Computed values

Calculations on fcc Rh Σ9 (114)[11̄0] symmetrical tilt grain boundary with Ru impurity (one solute atom per 1.23 nm²) with r²SCAN (remark: not checked against measurements; the host has moments that may be an artifact; the fracture surfaces are metastable) yield a free surface segregation energy E_seg (bulk Rh substitutional reference, most stable site on either fracture surface, exothermic negative) of -0.12 eV.

Calculations on Mg at the coincidence interface of Rh(111) with cubic (3C) SiC(111) terminated by Si (one solute atom per 0.75 nm², matched at 4:3 surface cells, rotated by 30°, SiC strained by 0.7% and 0.7%) with r²SCAN (remark: not checked against measurements; an idealized interface, with no sites tried inside the SiC; the conductor would break within itself first; includes a transfer of charge that parted faces wouldn't have) yield a free-surface segregation energy, solute on the SiC fracture surface, referenced to a substitutional site in bulk rhodium (negative if bound) of -0.06 eV.